| Crystal | Case | Functional | Remark | Log10 of the uptake rate on Cu(111) over that on Si3N4 (150 °C) | Log10 of the uptake rate on Cu(111) over that on Si3N4 (250 °C) |
|---|---|---|---|---|---|
| bare Cu(111) versus amorphous Si3N4 with 4.3 NH2 and 4.3 NH per nm² | initial uptake of tetrakis(tert-butoxo)hafnium with no inhibitor, precursor at 10 Pa | transition-state theory on r²SCAN+rVV10 (no better than guessing on published processes) | this method missed its lab check on sticking probabilities; first steps on ideal surfaces, not a film's selectivity; one patch of a glass that a learned potential made; the slab has a lower form; this approach missed its lab check on selectivity | 0.0 | 0.4 |